PET-OMat-S (machine-learned potential) predicts that the Va_B× defect in calcite-type gallium borate (40-atom simulation cell, with respect to the elemental phases) has a defect formation energy of 10.21 eV.
DFT (PBE) predicts that the Va_W× defect (next to 3 S and 3 Se) in W2SSe3 (#156) (24-atom simulation cell, with respect to the elemental phases) (remark: doubtful: it includes the strain energy of another functional's geometry) has a defect formation energy of 5.05 eV.
rVV10 gives a neutral Bi vacancy in SnBiSbTe4 (C2/m) (42-atom cell, from the pure elements) (remark: doubtful) a defect formation energy of 1.92 eV.
DFT-LDA gives a neutral Cd-on-Te antisite in Cd2SeTe (P-4m2) (32-atom cell, from the pure elements) (remark: doubtful: it includes the strain energy of another functional's geometry) a defect formation energy of 2.43 eV.
DFT (PBE) gives a neutral Mo vacancy (site 1 of 2) in TaW2Mo2N5 (P3m1) (40-atom cell, from the pure elements) (remark: doubtful) a defect formation energy of -0.84 eV.
DFT (PBEsol) gives the Va_P× defect (site 3 of 5) in Ga3Al3P5As (#156) (36-atom simulation cell, with respect to the elemental phases) (remark: doubtful) a defect formation energy of 3.93 eV.
SevenNet-l3i5 (machine-learned potential) gives the H_i× defect in MgGaAlO4 (#74) (28-atom simulation cell, with respect to the elemental phases) a defect formation energy of 2.63 eV.
PET-MAD-S 1.6 (machine-learned potential) gives the Cu_i× defect in 1T-titanium diselenide (27-atom simulation cell, with respect to the elemental phases) (remark: doubtful: it includes the strain energy of another functional's geometry) a defect formation energy of 0.16 eV.
DFT (PBE) gives a neutral Lu vacancy in LuF3 (P-3c1) (24-atom cell, F-rich) a defect formation energy of 2.37 eV.
r2SCAN meta-GGA predicts that the Ge_i× defect in SiGe (#11) (Ge-rich limit, 64-atom supercell under +2% (001) biaxial strain ({110} of the parent cubic lattice)) (remark: doubtful: it includes the strain energy of another functional's geometry) has a defect formation energy of 4.26 eV.
DFT-LDA predicts that the Si_Ge× defect (site 3 of 3) in GeSi3 (#156) (48-atom cell, Si-rich growth conditions) (remark: doubtful: it includes the strain energy of another functional's geometry) has a defect formation energy of 0.10 eV.
r2SCAN meta-GGA predicts that a neutral Au vacancy (8-fold site) in SrAu5 (P6/mmm) (54-atom cell, Au-rich) has a defect formation energy of 0.75 eV.
DFT (PBE) predicts that the P_In× defect (next to 3 As and 1 P) in In2PAs (#160) (28-atom simulation cell, with respect to the elemental phases) has a defect formation energy of 2.03 eV.
rev-vdW-DF2 predicts that the Ge_Ga× defect in Ge2SbGaTe5 (#156) (36-atom simulation cell, with respect to the elemental phases) has a defect formation energy of 0.22 eV.
r2SCAN meta-GGA predicts that the B_i× defect in yttrium platinum bismuthide (#216) (24-atom simulation cell, with respect to the elemental phases) has a defect formation energy of 3.90 eV.
rev-vdW-DF2 predicts that a neutral Si-on-Ti antisite in C54 TiSi2 (Fddd) (36-atom cell, Si-rich) (remark: doubtful: it includes the strain energy of another functional's geometry) has a defect formation energy of 2.90 eV.
PET-OMat-S (machine-learned potential) predicts that a neutral Se-on-Hg antisite in Cd3HgSe4 (R3m) (32-atom cell, from the pure elements) has a defect formation energy of 1.53 eV.
DFT (PBEsol) predicts that the Al_Cu× defect in delafossite copper aluminum oxide (#166) ((0001) biaxial strain ε = +0.8%, 28-atom cell, relative to the pure elements) has a defect formation energy of -0.38 eV.
SevenNet-l3i5 (machine-learned potential) gives the Va_O× defect (next to 1 Al and 3 Mg) in MgInAlO4 (#160) (28-atom simulation cell, with respect to the elemental phases) a defect formation energy of 6.67 eV.
r2SCAN meta-GGA gives the Va_Y× defect in yttrium hexaboride (#221) (28-atom cell, Y-rich growth conditions) (remark: doubtful: it includes the strain energy of another functional's geometry) a defect formation energy of 2.96 eV.
SevenNet-0 (machine-learned potential) gives a neutral Sn vacancy in ZrSnTe (P4/nmm) (24-atom cell, from the pure elements) a defect formation energy of 0.44 eV.
PBE+D3(BJ) predicts that the Va_Mo× defect (site 2 of 2) in WMo3S8 (#44) (24-atom simulation cell, with respect to the elemental phases) has a defect formation energy of 6.75 eV.
r2SCAN+D3(BJ) predicts that the Va_Ga× defect in gallium phosphide (#166) (28-atom cell, Ga-rich growth conditions) (remark: doubtful: it includes the strain energy of another functional's geometry) has a defect formation energy of 3.32 eV.
MACE-MPA-0 (machine-learned potential) gives the Lu_Co× defect in LuCoMnSi2 (#119) (25-atom simulation cell, with respect to the elemental phases) a defect formation energy of 2.98 eV.